[GGA-PBEsol] Ti5Au2Al (I4/mmm): average DOS within approximately ±0.4 eV of the Fermi level = 1.045 states/eV per atom
[r²SCAN] ordered MoSe0.5Te1.5, sheet: average DOS within approximately ±0.4 eV of the Fermi level = 0.245 states/eV per atom
[rVV10] hexagonal RuB (P-6m2): average DOS within approximately ±0.4 eV of the Fermi level = 0.333 states/eV per atom
[r²SCAN] Ta3Bi2S6 (P63/mcm), neutral O interstitial, 44-atom cell: average DOS within approximately ±0.4 eV of the Fermi level = 0.354 states/eV per atom
[GGA-PBEsol] tetragonal LaRuNAs (P4/nmm), neutral vacancy on the N sublattice, calculated in a cell of 32 atoms: average DOS within approximately ±0.4 eV of the Fermi level = 0.487 states/eV per atom
[r²SCAN] monoclinic Ca2La2Ru (P2/m), Fe at the Ru position, 1 out of 6 (remark: doubtful: the cells may differ in a second way, such as a distortion that only some of them made, so their differences needn't come from the stated change): average DOS within approximately ±0.4 eV of the Fermi level = 0.929 states/eV per atom
[GGA-PBEsol] tetragonal MgPt9Al2 (P4/mmm), neutral vacancy on the Pt sublattice (site 1 of 4), calculated in a cell of 48 atoms: average DOS within approximately ±0.4 eV of the Fermi level = 0.652 states/eV per atom
[GGA-PBEsol] monoclinic Rh6PtGa (C2/m), neutral vacancy on the Ga sublattice, calculated in a cell of 32 atoms: average DOS within approximately ±0.4 eV of the Fermi level = 1.244 states/eV per atom
[MS-PBEl] Ba3Sc2TaO9 (P-3m1), neutral Ta interstitial, 30-atom cell: average DOS within approximately ±0.4 eV of the Fermi level = 0.116 states/eV per atom
[GGA-PBEsol] trigonal Mg3ScZn8 (P3m1), neutral Sc on the Mg site (next to 1 Mg, 3 Sc and 12 Zn), calculated in a cell of 36 atoms: average DOS within approximately ±0.4 eV of the Fermi level = 0.405 states/eV per atom
[r2SCAN-L] trigonal InGeGaTe3 (P3m1), Si at the Ga position, 1 out of 4 (remark: doubtful): average DOS within approximately ±0.4 eV of the Fermi level = 0.346 states/eV per atom
[GGA-PBEsol] MgZrSb2 (P-3m1): average DOS within approximately ±0.4 eV of the Fermi level = 0.363 states/eV per atom
[GGA-PBEsol] cubic SrAuBi (F-43m), neutral Bi on the Au site, calculated in a cell of 24 atoms: average DOS within approximately ±0.4 eV of the Fermi level = 0.328 states/eV per atom
[r2SCAN+SOC] orthorhombic Cu2GeTe3 (Fdd2), neutral vacancy on the Ge sublattice, calculated in a cell of 24 atoms: average DOS within approximately ±0.4 eV of the Fermi level = 0.450 states/eV per atom
[r²SCAN] V9Te7Se (P1) (remark: doubtful: the cells may differ in a second way, such as a distortion that only some of them made, so their differences needn't come from the stated change): average DOS within approximately ±0.4 eV of the Fermi level = 0.621 states/eV per atom
[LDA] monoclinic Sc6Te5BrS6 (C2/m), closely spaced dopants: average DOS within approximately ±0.4 eV of the Fermi level = 0.288 states/eV per atom